Computed values

formula; system; functional; isotropic ¹⁴N hyperfine coupling a [MHz]; axial ¹⁴N hyperfine coupling b (A∥ = a + 2b) [MHz]; quadrupole coupling eQVzz/h of ¹⁴N [MHz]; field-gradient asymmetry η; net spin on the atom (in its Voronoi cell) [electrons]; net s spin on the atom (in its PAW sphere) [electrons]
β-silicon nitride; complex of a missing nitrogen atom and a hafnium-for-silicon substitution, charge 0, spin 1/2, on the N site with 3 Si at a mean 1.73 Å, about Cs symmetry, nucleus: N with 3 Si at 1.72 to 1.73 Å, 3.82 Å from the atom with the most spin, mean of 2 alike; hybrid DFT (HSE06); 4.45; 0.86; -2.26; 0.14; 0.014; 0.002